Computed values

crystal & system & functional & remark & result & measured \\
\hline
interfacial aluminum impurity on silicon lattice sites, PdSi(001) on Si(111) & 1.3×10¹⁴ per cm² & r²SCAN & an idealized interface; this method failed its lab check & Φ$_{Bn}$ 0.56 eV; p-type Schottky barrier height 0.22 eV & - \\
ZrN–AlGaN$_2$(0001) interface & - & r2SCAN with HSE06 band edges & this method failed its lab check & Schottky barrier Φ$_n$ 1.79 eV; Schottky barrier Φ$_p$ 2.40 eV & - \\
VCoSi on GaN(10-10) & - & r2SCAN with HSE06 band edges & this method failed its lab check & Schottky barrier Φ$_n$ 0.81 eV; Schottky barrier Φ$_p$ 2.35 eV & - \\
W on 4H-SiC(000-1) & - & r2SCAN with HSE06 band edges & this method failed its lab check & Schottky barrier Φ$_n$ 1.32 eV; Schottky barrier Φ$_p$ 1.82 eV & W on SiC: Schottky barrier for holes = 1.89 eV (p-type, CVD W); W on SiC (4H): Schottky barrier for electrons = 1.17 eV (film, (0001) face, n-type, as deposited, I-V) \\
α-FeSi$_2$–3C-SiC(110) interface & - & r2SCAN with HSE06 band edges & this method failed its lab check & Schottky barrier Φ$_n$ 0.44 eV; Schottky barrier Φ$_p$ 1.79 eV & - \\
Tm–InP(001) interface & - & r2SCAN with HSE06 band edges & this method failed a lab check: a barrier's change between two contacts on one III–V crystal; this method failed a lab check: a barrier's change between two nitrides or other such compounds on Si or Ge; 4f levels left out & Schottky barrier Φ$_n$ -0.25 eV; Schottky barrier Φ$_p$ 1.59 eV & - \\
C$_{49}$-TiSi$_2$–Si(110) interface, with Al segregation & - & r2SCAN with HSE06 band edges & this method failed its lab check & Schottky barrier Φ$_n$ 0.55 eV; Schottky barrier Φ$_p$ 0.57 eV & - \\
Fd-3m TiW(111) [bcc (111)] on I-42m Cu2WS4(001) & - & r2SCAN+rVV10 with HSE06 band edges & this method failed a lab check: a barrier's change between two metals on one substrate & Schottky barrier Φ$_n$ 0.49 eV; Schottky barrier Φ$_p$ 1.82 eV & - \\
single-layer MoSi$_2$N$_4$/Nb(100) interface & - & r2SCAN+rVV10 with HSE06 band edges & this method failed a lab check: a barrier's change between two contacts, against spectra & Schottky barrier Φ$_n$ -0.048 eV; Schottky barrier Φ$_p$ 2.425 eV & - \\
TiGe$_2$–SiGe(001) interface & - & r2SCAN with HSE06 band edges & - & Schottky barrier Φ$_n$ 0.75 eV; Schottky barrier Φ$_p$ 0.29 eV & - \\
Pm-3m Pd3Sn(100) on C2/m As2Te3(100) & - & r2SCAN+rVV10 with HSE06 band edges & this method failed a lab check: a barrier's change between two metals on one substrate & Schottky barrier Φ$_n$ 0.59 eV; Schottky barrier Φ$_p$ 0.07 eV & - \\
V$_3$Ir–Ge(110) interface & - & r2SCAN with HSE06 band edges & this method failed its lab check & Schottky barrier Φ$_n$ 0.60 eV; Schottky barrier Φ$_p$ 0.05 eV & - \\
IrSi on Si(110), with segregated Bi & - & r2SCAN with HSE06 band edges & this method failed its lab check & Schottky barrier Φ$_n$ 0.45 eV; Schottky barrier Φ$_p$ 0.66 eV & - \\
monolayer PtTe2 on RhTe2 & - & r2SCAN+rVV10 with HSE06 band edges & this method failed a lab check: a barrier's change between two contacts, against spectra & Schottky barrier Φ$_n$ 0.83 eV; Schottky barrier Φ$_p$ -0.179 eV & - \\
single-layer SnS$_2$/Tl(0001) interface & - & r2SCAN+rVV10 with HSE06 band edges & this method failed a lab check: a barrier's change between two contacts, against spectra & Schottky barrier Φ$_n$ 0.158 eV; Schottky barrier Φ$_p$ 2.306 eV & - \\
Cr$_3$Si–InGaAs$_2$(110) interface & - & r2SCAN with HSE06 band edges & this method failed a lab check: a barrier's change between two contacts on one III–V crystal; this method failed a lab check: a barrier's change between two nitrides or other such compounds on Si or Ge & Schottky barrier Φ$_n$ -0.19 eV; Schottky barrier Φ$_p$ 0.71 eV & - \\
substitutional Sb on the As site at the As-terminated Al(001)/GaAs(001) interface & 1.56×10¹⁴ per cm² & r²SCAN & an idealized interface; this method failed its lab check on Si and Ge & Φ$_{Bn}$ 0.47 eV; p-type Schottky barrier height 0.49 eV & - \\
Ag(001) on Sb2O3(100) (valentinite structure) & - & r2SCAN+rVV10 with HSE06 band edges & - & Schottky barrier Φ$_n$ 0.94 eV & - \\
ScGe on Si(110) & - & r2SCAN with HSE06 band edges & - & Schottky barrier Φ$_n$ 0.27 eV; Schottky barrier Φ$_p$ 0.85 eV & - \\
ScAl$_3$(100)/InSe(0001) [P6$_3$/mmc] Schottky contact & - & r2SCAN+rVV10 with HSE06 band edges & this method failed a lab check: a barrier's change between two metals on one substrate & Schottky barrier Φ$_n$ 0.32 eV; Schottky barrier Φ$_p$ 0.80 eV & - \\
TaAs(103)/Sr$_2$Ge(001) Schottky contact & - & r2SCAN+rVV10 with HSE06 band edges & this method failed a lab check: a barrier's change between two metals on one substrate & Schottky barrier Φ$_n$ 0.50 eV; Schottky barrier Φ$_p$ 0.28 eV & - \\
Ge_Ga at the Pt(311)/GaN(10$\bar{1}$0) interface & 2.02×10¹⁴ per cm² & HSE & a lone dopant may differ; an idealized interface; the same calculation in r2SCAN failed its lab check on Si and Ge & Φ$_{Bn}$ 1.54 eV; p-type Schottky barrier height 1.65 eV & - \\
I-4 Ni3P(100) on Pm-3m RbCaF3(100) & - & r2SCAN+rVV10 with HSE06 band edges & this method failed a lab check: a barrier's change between two metals on one substrate & Schottky barrier Φ$_n$ 3.37 eV; Schottky barrier Φ$_p$ 5.35 eV & - \\
GaN/amorphous Zr$_{0.8}$Y$_{0.2}$O$_{1.63}$N$_{0.18}$ interface & - & r2SCAN with hybrid band edges & a learned potential made the glass; this method failed a lab check: barrier for electrons & ΔE$_c$ (insulator relative to the semiconductor) 1.034 eV & - \\
ZrSi$_2$–BP(001) interface & - & r2SCAN with HSE06 band edges & this method failed a lab check: a barrier's change between two contacts on one III–V crystal; this method failed a lab check: a barrier's change between two nitrides or other such compounds on Si or Ge & Schottky barrier Φ$_n$ 1.37 eV; Schottky barrier Φ$_p$ 0.58 eV & - \\
HfIr$_3$(110)/ScAlN$_2$(110) [wurtzite (10-10)] Schottky contact & - & r2SCAN+rVV10 with HSE06 band edges & this method failed a lab check: a barrier's change between two metals on one substrate & Schottky barrier Φ$_n$ 2.14 eV; Schottky barrier Φ$_p$ 2.07 eV & - \\
Ta$_4$AlC$_3$(0001)/B$_6$P(01$\bar{1}$2) Schottky contact & - & r2SCAN+rVV10 with HSE06 band edges & this method failed a lab check: a barrier's change between two metals on one substrate & Schottky barrier Φ$_n$ 1.03 eV; Schottky barrier Φ$_p$ 2.17 eV & - \\
CaSn$_3$–Ge(001) interface & - & r2SCAN with HSE06 band edges & this method failed its lab check & Schottky barrier Φ$_n$ 0.36 eV; Schottky barrier Φ$_p$ 0.29 eV & - \\
Ir(111) on HfSiO4(101) (zircon structure) & - & r2SCAN+rVV10 with HSE06 band edges & - & Schottky barrier Φ$_n$ 4.69 eV & - \\
P63/mmc Ta4AlC3(0001) on P63/mmc BN(0001) & - & r2SCAN+rVV10 with HSE06 band edges & this method failed a lab check: a barrier's change between two metals on one substrate & Schottky barrier Φ$_n$ 2.41 eV; Schottky barrier Φ$_p$ 3.10 eV & - \\
LuSi on AlGaN2(000-1) & - & r2SCAN with HSE06 band edges & this method failed its lab check & Schottky barrier Φ$_n$ 1.68 eV; Schottky barrier Φ$_p$ 2.51 eV & - \\
HfGe on AlGaN2(000-1) & - & r2SCAN with HSE06 band edges & this method failed its lab check & Schottky barrier Φ$_n$ 1.69 eV; Schottky barrier Φ$_p$ 2.50 eV & - \\